At the r2SCAN+rVV10 with HSE06 band edges level, the Bi2O2Se(101) (I4/mmm)/AgCu2PS4(010) (Pmn2_1) heterointerface (remark: this method missed its lab check) shows a conduction offset (film less substrate) of -1.25 eV.
At the r2SCAN+rVV10 with HSE06 band edges level, the GeSb2Te4(0001) (R-3m)/Al5C3N(0001) (P6_3/mmc) heterointerface (remark: this method missed its lab check) shows a conduction offset (film less substrate) of -1.61 eV.